1. hydroxylated α-cristobalite SiO₂(101) (single silanols, 4.9 OH/nm²), band of the Si-O stretch of OH bonded to Si (mixed with the bend of OH bonded to Si; motion of the slab's own bonds; the 3rd highest in wavenumber of 3 such; one mode per cell) at the reacting site after the step O-H* + SiPh(OMe)3 → O-SiPh(OMe)2* + MeOH, A_cell = 1.6 nm²: r²SCAN+rVV10 (remark: the product may have lower forms) mean length of the stretching bonds 1.628 Å, Cartesian force constant between the bond's two atoms (along the bond) 26.6 eV/Å², share of the named motion in the band 57 %